According to DD-PBE0, F on O's site in amorphous In-Ga-Zn oxide (In:Ga:Zn = 1:1:4) (Fermi level at the conduction band minimum, against ½F2 and ½O2) (remark: a learned potential made the glass; not checked against measurements) has a standard deviation over sites of the formation energy (charge +1) of 0.30 eV.

At the DD-PBE0 level, one F atom replacing one O atom in amorphous In-Ga-Zn oxide (In:Ga:Zn atomic ratio 2:3:1) (EF = EC, with ½F2 and ½O2 as reference states) (remark: a learned potential made the glass; not checked against measurements) shows a standard deviation over sites of the formation energy (charge +1) of 0.47 eV.

According to DD-PBE0, an O vacancy holding one H in amorphous In-Ga oxide (In:Ga = 1:1) (Fermi level at the conduction band minimum, against ½O2 and ½H2) (remark: a learned potential made the glass; not checked against measurements) has a standard deviation over sites of the formation energy (charge +1) of 0.40 eV.

At the HSE06 level, an O vacancy holding one H in amorphous In-Ga-Zn oxide (In:Ga:Zn = 10:1:1) (Fermi level at the conduction band minimum, against ½O2 and ½H2) (remark: a learned potential made the glass; not checked against measurements) shows a standard deviation over sites of the formation energy (charge +1) of 0.31 eV.

According to HSE06 (relaxed in HSE06), interstitial O in amorphous In-Zn oxide (In:Zn = 1:5) (Fermi level at the conduction band minimum, against ½O2) (remark: a learned potential made the glass; not checked against measurements, and a related check on crystals missed) has a standard deviation over sites of the formation energy (charge 0) of 0.21 eV, a standard deviation over sites of the formation energy (charge -1) of 0.35 eV and a standard deviation over sites of the formation energy (charge -2) of 0.47 eV.

According to HISS, amorphous indium gallium zinc oxide (In:Ga:Zn = 5:1:6 in atomic ratio) with interstitial fluorine (Fermi energy at EC, chemical potential set by ½F2) (remark: a learned potential made the glass; not checked against measurements) has a standard deviation over sites of the formation energy (charge -1) of 0.31 eV.

According to HISS, an O vacancy holding one H in amorphous In-Zn oxide (In:Zn = 1:1) (Fermi level at the conduction band minimum, against ½O2 and ½H2) (remark: a learned potential made the glass; not checked against measurements; some of its traps are shallow in r2SCAN, and may ionise in a larger cell) has a standard deviation over sites of the formation energy (charge -1) of 0.82 eV.

At the HISS level, fluorine interstitial (F_i) in amorphous InGaZnO4 (Fermi energy at EC, chemical potential set by ½F2) (remark: a learned potential made the glass; not checked against measurements) shows a standard deviation over sites of the formation energy (charge -1) of 0.28 eV.